Simulation summary

When a shorted capacitor of polar (Pca21) Hf0.5Zr0.5O2 (001) between O-ended IrO2(100) electrodes (8 cation planes thick, ordered alloy, rutile IrO2 strained to fit the film, abrupt single-domain model, polarization counted from cubic fluorite, with 1/2 O added and 1/2 H added for each outermost cation at its top interface, polarized away from the top interface) is calculated with PBEsol on r2SCAN+rVV10 geometries (remark: the same calculation in HSE06 missed its lab check), the electron barrier Φ<sub>e</sub> at the interface with negative bound polarization charge is 3.30 eV, the E<sub>C</sub> − E<sub>F</sub> at the interface that the polarisation points towards is 1.27 eV, the p-type SBH (polarization away from the interface) is 0.75 eV and the p-type Schottky barrier with polarisation pointing towards the interface is 2.78 eV. When a shorted capacitor of wurtzite Al0.67Sc0.33N (0001) between Ti-ended TiN(111) electrodes (8 cation planes thick, ordered alloy with zigzag chains of the rarer cation, rock-salt TiN strained to fit the film, single domain, with Y in place of all the outermost cations at its top interface, polarized toward the top interface) is calculated with PBEsol on r2SCAN+rVV10 geometries (remark: the same calculation in HSE06 missed its lab check; the electrode is strained by up to 5.6%; an interface reacted), the electron barrier Φ<sub>e</sub> at the interface with negative bound polarization charge is 0.58 eV, the E<sub>C</sub> − E<sub>F</sub> at the interface that the polarisation points towards is 0.84 eV, the p-type SBH (polarization away from the interface) is 2.30 eV and the p-type Schottky barrier with polarisation pointing towards the interface is 2.04 eV. We ran LDA on r2SCAN+rVV10 geometries on the Ru/o-ZrO<sub>2</sub>/Ru stack in short circuit ((111)-oriented Pca2_1 film, (0001)-oriented metal) (6 cation planes thick, hcp Ru strained to fit the film, abrupt single-domain model, polarization counted from cubic fluorite, with 1/2 H added for each outermost cation at its top interface, polarized away from the top interface) (remark: the same calculation in HSE06 missed its lab check) and found that its electron barrier Φ<sub>e</sub> at the interface with negative bound polarization charge is 1.39 eV, its E<sub>C</sub> − E<sub>F</sub> at the interface that the polarisation points towards is 1.54 eV, its p-type SBH (polarization away from the interface) is 2.38 eV and its p-type Schottky barrier with polarisation pointing towards the interface is 2.23 eV. We ran PBEsol on r2SCAN+rVV10 geometries on a shorted capacitor of polar (Pca21) Hf0.5Zr0.5O2 (001) between O-ended RuO2(100) electrodes (10 cation planes thick, ordered alloy, rutile RuO2 strained to fit the film, abrupt single-domain model, polarization counted from cubic fluorite) (remark: the same calculation in HSE06 missed its lab check; sensitive to spin) and found that its electron barrier Φ<sub>e</sub> at the interface with negative bound polarization charge is 3.10 eV, its E<sub>C</sub> − E<sub>F</sub> at the interface that the polarisation points towards is 1.63 eV, its p-type SBH (polarization away from the interface) is 0.92 eV and its p-type Schottky barrier with polarisation pointing towards the interface is 2.39 eV. We ran RPBE on r2SCAN+rVV10 geometries on the Mo/o-Hf<sub>0.5</sub>Zr<sub>0.5</sub>O<sub>2</sub>/Mo stack in short circuit ((001)-oriented Pca2_1 film, (110)-oriented metal) (8 cation planes, ordered alloy film, bcc Mo strained in-plane to the film, monodomain with abrupt interfaces, P from cubic fluorite, top electrode's first atomic layer swapped entirely for Nb, down-polarized (away from the top interface)) (remark: the same calculation in HSE06 missed its lab check) and found that its electron barrier Φ<sub>e</sub> at the interface with negative bound polarization charge is 0.90 eV, its E<sub>C</sub> − E<sub>F</sub> at the interface that the polarisation points towards is 1.46 eV, its p-type SBH (polarization away from the interface) is 3.25 eV and its p-type Schottky barrier with polarisation pointing towards the interface is 2.70 eV. When a shorted capacitor of wurtzite AlN (0001) between Ti-ended TiN(111) electrodes (8 cation planes thick, rock-salt TiN strained to fit the film, abrupt single-domain model, with 1/3 N added for each outermost cation at its top interface, polarized toward the top interface) is calculated with HSE06 band edges on the r2SCAN+rVV10 line-up (remark: this method missed its lab check), the electron barrier Φ<sub>e</sub> at the interface with negative bound polarization charge is 2.20 eV, the E<sub>C</sub> − E<sub>F</sub> at the interface that the polarisation points towards is 3.11 eV, the p-type SBH (polarization away from the interface) is 3.49 eV and the p-type Schottky barrier with polarisation pointing towards the interface is 2.59 eV. When the Ru(0001)/w-Al<sub>0.67</sub>Sc<sub>0.33</sub>N(0001)/Ru(0001) junction in short circuit (8 cation planes thick, ordered alloy with zigzag chains of the rarer cation, hcp Ru strained to fit the film, abrupt single-domain model, with 1/3 N added for each outermost cation at its top interface, polarized toward the top interface) is calculated with TASK on r2SCAN+rVV10 geometries (remark: the same calculation in HSE06 missed its lab check), the electron barrier Φ<sub>e</sub> at the interface with negative bound polarization charge is 1.80 eV, the E<sub>C</sub> − E<sub>F</sub> at the interface that the polarisation points towards is 2.31 eV, the p-type SBH (polarization away from the interface) is 2.17 eV and the p-type Schottky barrier with polarisation pointing towards the interface is 1.66 eV. We ran RPBE on r2SCAN+rVV10 geometries on the Ru/o-HfO<sub>2</sub>/Ru stack in short circuit ((111)-oriented Pca2_1 film, (0001)-oriented metal) (6 cation planes thick, hcp Ru strained to fit the film, abrupt single-domain model, polarization counted from cubic fluorite, with 1/2 O added for each outermost cation at its top interface, polarized away from the top interface) (remark: the same calculation in HSE06 missed its lab check) and found that its electron barrier Φ<sub>e</sub> at the interface with negative bound polarization charge is 2.48 eV, its E<sub>C</sub> − E<sub>F</sub> at the interface that the polarisation points towards is 2.17 eV, its p-type SBH (polarization away from the interface) is 2.04 eV and its p-type Schottky barrier with polarisation pointing towards the interface is 2.35 eV. We ran LDA on r2SCAN+rVV10 geometries on a w-Al<sub>0.67</sub>Sc<sub>0.33</sub>N(0001) capacitor (Mo(110) electrodes, shorted, V = 0) (8 cation planes thick, ordered alloy with zigzag chains of the rarer cation, bcc Mo strained to fit the film, abrupt single-domain model, with Hf in place of all the outermost cations at its top interface, polarized away from the top interface) (remark: the same calculation in HSE06 missed its lab check) and found that its electron barrier Φ<sub>e</sub> at the interface with negative bound polarization charge is 0.71 eV, its E<sub>C</sub> − E<sub>F</sub> at the interface that the polarisation points towards is 1.11 eV, its p-type SBH (polarization away from the interface) is 2.07 eV and its p-type Schottky barrier with polarisation pointing towards the interface is 1.67 eV. When a (001)-oriented SrRuO<sub>3</sub>/P4mm-PbTiO<sub>3</sub>/SrRuO<sub>3</sub> heterostructure with SrO-terminated electrodes under short-circuit boundary conditions (17 cation planes, TiO<sub>2</sub> termination, cubic perovskite SrRuO<sub>3</sub> electrodes adopting the film's in-plane lattice, abrupt single-domain model, Nb occupying all terminal cation sites at the top interface, polarization vector pointing away from the top interface) is calculated with PBEsol on r2SCAN+rVV10 geometries (remark: the same calculation in HSE06 missed its lab check; sensitive to the k-mesh; carriers spilled into the film in r2SCAN+rVV10, so barriers and fields reflect a pinned band edge, not the interface; electrons in the film probably pin an interface's barrier), the electron barrier Φ<sub>e</sub> at the interface with negative bound polarization charge is 0.20 eV, the E<sub>C</sub> − E<sub>F</sub> at the interface that the polarisation points towards is -0.30 eV, the p-type SBH (polarization away from the interface) is 1.45 eV and the p-type Schottky barrier with polarisation pointing towards the interface is 1.96 eV. We ran PBEsol on r2SCAN+rVV10 geometries on the Ru/o-Hf<sub>0.5</sub>Zr<sub>0.5</sub>O<sub>2</sub>/Ru stack in short circuit ((111)-oriented Pca2_1 film, (0001)-oriented metal) (6 cation planes thick, ordered alloy, hcp Ru strained to fit the film, abrupt single-domain model, polarization counted from cubic fluorite, with In in place of all the outermost cations and 1/2 O removed for each outermost cation at its top interface, polarized away from the top interface) (remark: the same calculation in HSE06 missed its lab check) and found that its electron barrier Φ<sub>e</sub> at the interface with negative bound polarization charge is 2.38 eV, its E<sub>C</sub> − E<sub>F</sub> at the interface that the polarisation points towards is 1.73 eV, its p-type SBH (polarization away from the interface) is 1.59 eV and its p-type Schottky barrier with polarisation pointing towards the interface is 2.24 eV. When a shorted capacitor of polar (Pca21) Hf0.5Zr0.5O2 (001) between Ti-ended TiN(111) electrodes (8 cation planes thick, ordered alloy, rock-salt TiN strained to fit the film, abrupt single-domain model, polarization counted from cubic fluorite, with 1/2 O removed and 1/2 N added for each outermost cation at its top interface, polarized away from the top interface) is calculated with LDA on r2SCAN+rVV10 geometries (remark: the same calculation in HSE06 missed its lab check; the film became distorted at an interface), the electron barrier Φ<sub>e</sub> at the interface with negative bound polarization charge is 0.94 eV, the E<sub>C</sub> − E<sub>F</sub> at the interface that the polarisation points towards is 0.31 eV, the p-type SBH (polarization away from the interface) is 3.01 eV and the p-type Schottky barrier with polarisation pointing towards the interface is 3.65 eV. We ran r2SCAN+rVV10 on the MoSi<sub>2</sub>(110)/wz-Al<sub>0.86</sub>B<sub>0.14</sub>N(0001)/MoSi<sub>2</sub>(110) stack in short circuit (8 cation planes thick, ordered alloy with zigzag chains of the rarer cation, tetragonal MoSi2 strained to fit the film, abrupt single-domain model) (remark: the same calculation in HSE06 missed its lab check; an electrode reconstructed) and found that its electron barrier Φ<sub>e</sub> at the interface with negative bound polarization charge is 2.90 eV, its E<sub>C</sub> − E<sub>F</sub> at the interface that the polarisation points towards is 2.52 eV, its p-type SBH (polarization away from the interface) is 2.19 eV and its p-type Schottky barrier with polarisation pointing towards the interface is 2.56 eV. We ran HSE06 band edges on the r2SCAN+rVV10 line-up on a polar tetragonal (P4mm) PbTiO<sub>3</sub>(001) slab between the (001) faces of two short-circuited platinum electrodes (17 cation monolayers, PbO terminal planes, fcc Pt electrodes at the film's in-plane lattice, atomically sharp monodomain model, top-interface terminating cations all swapped for Ba, P↑ (toward the top interface)) (remark: this method missed its lab check; carriers spilled into the film in r2SCAN+rVV10, so barriers and fields reflect a pinned band edge, not the interface) and found that its electron barrier Φ<sub>e</sub> at the interface with negative bound polarization charge is 1.64 eV, its E<sub>C</sub> − E<sub>F</sub> at the interface that the polarisation points towards is 0.40 eV, its p-type SBH (polarization away from the interface) is 1.25 eV and its p-type Schottky barrier with polarisation pointing towards the interface is 2.49 eV. We ran RPBE on r2SCAN+rVV10 geometries on the VN(001)/wz-Al<sub>0.67</sub>Sc<sub>0.33</sub>N(0001)/VN(001) stack in short circuit (ferroelectric: 8 cation layers, single domain, ordering: zigzag minority-cation chains, electrodes: rock-salt VN strained to the ferroelectric, interfaces: abrupt) (remark: the same calculation in HSE06 missed its lab check; sensitive to spin) and found that its electron barrier Φ<sub>e</sub> at the interface with negative bound polarization charge is 1.27 eV, its E<sub>C</sub> − E<sub>F</sub> at the interface that the polarisation points towards is 0.56 eV, its p-type SBH (polarization away from the interface) is 1.41 eV and its p-type Schottky barrier with polarisation pointing towards the interface is 2.12 eV. We ran r2SCAN+rVV10 on a shorted Hf<sub>0.5</sub>Zr<sub>0.5</sub>O<sub>2</sub>-based FeCAP (Pca21 phase, (001) orientation) with CoSi<sub>2</sub>(001) electrodes terminated by silicon (8 cation planes thick, ordered alloy, fluorite-type CoSi2 strained to fit the film, abrupt single-domain model, polarization counted from cubic fluorite, with 1/2 O added and 1/2 H added for each outermost cation at its top interface, polarized toward the top interface) (remark: the same calculation in HSE06 missed its lab check; the electrode is strained by up to 5.1%; an electrode reconstructed; electrons in the film probably pin an interface's barrier) and found that its electron barrier Φ<sub>e</sub> at the interface with negative bound polarization charge is 1.40 eV, its E<sub>C</sub> − E<sub>F</sub> at the interface that the polarisation points towards is 0.38 eV, its p-type SBH (polarization away from the interface) is 3.18 eV and its p-type Schottky barrier with polarisation pointing towards the interface is 4.20 eV.